First-principles data

| Formula | System | Functional | Remark | Result |
|---|---|---|---|---|
| homogeneous gas-phase protolytic reaction between Nb(CH3O)5 and HI producing Nb(CH3O)4I and CH3OH | - | PBE0-D3(BJ)//ωB97X-D3(BJ) | the same calculation in ωB97M-V missed its lab check on transition metals' reaction enthalpies | reaction enthalpy at 298 K -39.8 kJ/mol |
| the gas-phase silylation YCl3 + Si2Cl6 → Y(SiCl3)Cl2 + SiCl4 | - | ωB97M-V//ωB97X-D3(BJ) | not checked against measurements; a species has a lower isomer; an atom bridges the metal and another atom in the product | reaction enthalpy at 298 K 52.9 kJ/mol; Gibbs energy of reaction at 100 °C and 1 bar 50.0 kJ/mol; Gibbs energy of reaction at 200 °C and 1 bar 48.9 kJ/mol; Gibbs energy of reaction at 300 °C and 1 bar 47.6 kJ/mol; Gibbs energy of reaction at 400 °C and 1 bar 46.3 kJ/mol |
| abstraction Sn(CH3)4(g) + H(g) → Sn(CH2)(CH3)3(g) + H2(g) | - | PW6B95-D3(BJ)//ωB97X-D3(BJ) | - | reaction enthalpy at 298 K -3.7 kJ/mol |
| the gas-phase oxidative addition Co(CH2CHCH2)(CO)2 + CH3OH → CoH(CH2CHCH2)(CH3O)(CO)2 | - | r²SCAN-D4//ωB97X-D3(BJ) | the same calculation in ωB97M-V missed its lab check on transition metals' reaction enthalpies; a species has a lower, rearranged form; the path may end in a higher isomer of the product | reaction enthalpy at 298 K 46.3 kJ/mol |
| gas-phase silylation Ir(cod)Cp + SiH4 → Ir(SiH3)(cod) + CpH | cod: 1,5-cyclooctadiene | ωB97M-V//ωB97X-D3(BJ) | not checked against measurements | reaction enthalpy at 298 K 207.0 kJ/mol; Gibbs energy of reaction at 100 °C and 1 bar 187.5 kJ/mol; Gibbs energy of reaction at 200 °C and 1 bar 182.2 kJ/mol; Gibbs energy of reaction at 300 °C and 1 bar 176.7 kJ/mol; Gibbs energy of reaction at 400 °C and 1 bar 171.3 kJ/mol |
| gas-phase formation of CuCl and TiCl3I from CuI and TiCl4 via ligand exchange | - | r²SCAN-D4//ωB97X-D3(BJ) | not checked against measurements | reaction enthalpy at 298 K 52.4 kJ/mol |
| abstraction Ta(CH3)3Cl2(g) + F(g) → Ta(CH2)(CH3)2Cl2(g) + HF(g) | - | ωB97M-V//ωB97X-D3(BJ) | this method missed its lab check on transition metals' reaction enthalpies | reaction enthalpy at 298 K -153.7 kJ/mol; Gibbs energy of reaction at 100 °C and 1 bar -165.7 kJ/mol; Gibbs energy of reaction at 200 °C and 1 bar -169.1 kJ/mol; Gibbs energy of reaction at 300 °C and 1 bar -172.6 kJ/mol; Gibbs energy of reaction at 400 °C and 1 bar -176.1 kJ/mol |
| bimolecular gas-phase insertion step SiF2 + Sn(CH3)4 → Sn(SiF2CH3)(CH3)3 | - | CCSD(T)//ωB97X-D3(BJ) | - | reaction enthalpy at 298 K -169.5 kJ/mol |
| the gas-phase protolysis IrF6 + PH3 → Ir(PH2)F5 + HF | - | ωB97M-V//ωB97X-D3(BJ) | this method missed its lab check on transition metals' reaction enthalpies; spin-contaminated; a ground state's spin is unsure; a species has a lower, rearranged form; strong spin-orbit coupling is left out | reaction enthalpy at 298 K -90.3 kJ/mol; Gibbs energy of reaction at 100 °C and 1 bar -100.2 kJ/mol; Gibbs energy of reaction at 200 °C and 1 bar -102.8 kJ/mol; Gibbs energy of reaction at 300 °C and 1 bar -105.5 kJ/mol; Gibbs energy of reaction at 400 °C and 1 bar -108.3 kJ/mol |
| the gas-phase protolysis Ga(C2H5)2Cl + HCl → Ga(C2H5)Cl2 + C2H6 | - | PBE0-D3(BJ)//ωB97X-D3(BJ) | - | reaction enthalpy at 298 K -130.6 kJ/mol |
| gas-phase formation of W(CH3)2Cl3 and Al(CH3)2Cl from W(CH3)Cl4 and Al(CH3)3 via ligand exchange | - | PBE0-D3(BJ)//ωB97X-D3(BJ) | not checked against measurements; strong spin-orbit coupling is left out | reaction enthalpy at 298 K -68.5 kJ/mol |
| gas-phase abstraction reaction between Sb(N(CH3)2)3 and CH3 producing Sb(CH3NCH2)(N(CH3)2)2 plus CH4 | - | r²SCAN-D4//ωB97X-D3(BJ) | - | reaction enthalpy at 298 K -61.5 kJ/mol |
| gas-phase ligand exchange Ir(acac)(cod) + TiCl4 → Ir(cod)Cl + Ti(acac)Cl3 | acac: acetylacetonate, cod: 1,5-cyclooctadiene | r²SCAN-D4//ωB97X-D3(BJ) | not checked against measurements | reaction enthalpy at 298 K 39.9 kJ/mol |
| gas-phase reaction Ru(C2H5)Cp(CO)2 + Si(CH3)(OSiH3)3 → Ru(CH3)Cp(CO)2 + Si(OSiH3)3(CH2CH3) | second reactant: a molecular model of a methyl; surface modeled: a low-k organosilicate | PW6B95-D3(BJ)//ωB97X-D3(BJ) | not checked against measurements | reaction enthalpy at 298 K 7.5 kJ/mol |
| homogeneous gas-phase protolytic reaction between MoOCl3 and HCOOH producing MoO(HCOO)Cl2 and HCl | - | CCSD(T)//ωB97X-D3(BJ) | the same calculation in ωB97M-V missed its lab check on transition metals' reaction enthalpies | reaction enthalpy at 298 K -30.5 kJ/mol |
| gas-phase formation of SiCl(CH2CH3)2(CH3) and Zn(C2H5)(CH3) from SiCl(CH2CH3)(CH3)2 and Zn(C2H5)2 via ligand exchange | - | ωB97M-V//ωB97X-D3(BJ) | not checked against measurements | reaction enthalpy at 298 K -11.2 kJ/mol; Gibbs energy of reaction at 100 °C and 1 bar -11.0 kJ/mol; Gibbs energy of reaction at 200 °C and 1 bar -10.7 kJ/mol; Gibbs energy of reaction at 300 °C and 1 bar -10.4 kJ/mol; Gibbs energy of reaction at 400 °C and 1 bar -10.0 kJ/mol |
| the gas-phase abstraction AlH(CH3)2 + Br → Al(CH3)2 + HBr | - | PW6B95-D3(BJ)//ωB97X-D3(BJ) | - | reaction enthalpy at 298 K -11.5 kJ/mol |
| gas-phase protolysis Co(EtCp)2 + CH3OH → Co(CH3O)(EtCp) + EtCpH | EtCpH: 1-ethylcyclopentadiene | r²SCAN-D4//ωB97X-D3(BJ) | the same calculation in ωB97M-V missed its lab check on transition metals' reaction enthalpies | reaction enthalpy at 298 K 130.4 kJ/mol |
| the gas-phase ligand exchange NiCl2 + GeH4 → NiHCl + GeH3Cl | - | PW6B95-D3(BJ)//ωB97X-D3(BJ) | not checked against measurements | reaction enthalpy at 298 K 82.1 kJ/mol |
| the gas-phase protolysis MoHCp(CO)3 + HI → MoHI(CO)3 + CpH | - | PW6B95-D3(BJ)//ωB97X-D3(BJ) | the same calculation in ωB97M-V missed its lab check on transition metals' reaction enthalpies | reaction enthalpy at 298 K 126.8 kJ/mol |
| homogeneous gas-phase protolytic reaction between MoO(OH)3Cl and H2O producing MoO(OH)4 and HCl | - | CCSD(T)//ωB97X-D3(BJ) | the same calculation in ωB97M-V missed its lab check on transition metals' reaction enthalpies | reaction enthalpy at 298 K 35.0 kJ/mol |
| the gas-phase oxidative addition RhCl(CO)2 + Cl2 → RhCl3(CO)2 | - | PBE0-D3(BJ)//ωB97X-D3(BJ) | the same calculation in ωB97M-V missed its lab check on transition metals' reaction enthalpies | reaction enthalpy at 298 K -141.7 kJ/mol |
| gas-phase formation of TaH4Br and BH2Br from TaH3Br2 and BH3 via ligand exchange | - | PBE0-D3(BJ)//ωB97X-D3(BJ) | not checked against measurements | reaction enthalpy at 298 K 115.0 kJ/mol |
| homogeneous gas-phase protolytic reaction between HfF4 and CH3CH2OH producing Hf(CH3CH2O)F3 and HF | - | r²SCAN-D4//ωB97X-D3(BJ) | the same calculation in ωB97M-V missed its lab check on transition metals' reaction enthalpies | reaction enthalpy at 298 K 32.5 kJ/mol |